Calculated properties

r2SCAN meta-GGA predicts that a sheet of Ti2VSn2S10 (C2/m) (2 layers) has a net magnetization of 0.07 μ_B/atom.
HISS predicts that IrCo₇Ni₂ (100) (C2/m) (18.7 Å slab) has a net magnetization of 1.62 μ_B/atom.
DFT (PBEsol) gives EuFeO₃ (100) (Pnma) (8.0 Å slab) (remark: not the ground state) a net magnetization of 1.98 μ_B/atom.
DFT-LDA gives UPt (001) (Cmcm) (6.0 Å slab) a net magnetization of 0.57 μ_B/atom.
HSE06+D3(BJ) predicts that a 2D form of HfTiVSe₆ (Cm) (2 ML) has a net magnetization of 0.18 μ_B/atom.
HSEsol gives a slab model of the (110) surface of MgNbCo₂ (approximately 11 Å thick, with Ga on the outermost Mg sites) a net magnetization of 0.52 μ_B/atom.
WC gives the (001) surface of CeTeCl (P4/nmm) (8.1 Å film) a net magnetization of 0.33 μ_B/atom.
HSE06 hybrid DFT gives RbFeO₆I (P312) a net magnetization of 0.22 μ_B/atom.
mBEEF gives TmAgSe₂ (P2₁2₁2₁) a net magnetization of 0.47 μ_B/atom.
TM gives TiMnFeCo (F-43m) (remark: doubtful) a net magnetization of 1.05 μ_B/atom.
HISS gives Fe₃RuCo₂Ni₂ (Fmm2) a net magnetization of 2.00 μ_B/atom.
optPBE-vdW predicts that a slab model of the (001) surface of CeSbTe (approximately 9 Å thick, with S on the outermost Te sites) has a net magnetization of 0.30 μ_B/atom.